We ran r²SCAN on 6H-Ba3ZnSb2O9 and found that its rms displacement at 298 K (Ba, c) is 0.094 Å, its rms displacement at 298 K (Ba, perpendicular to c) is 0.084 Å, its rms displacement at 298 K (Zn, c) is 0.078 Å, its rms displacement at 298 K (Zn, perpendicular to c) is 0.080 Å, its rms displacement at 298 K (Sb, c) is 0.060 Å and its rms displacement at 298 K (Sb, perpendicular to c) is 0.065 Å.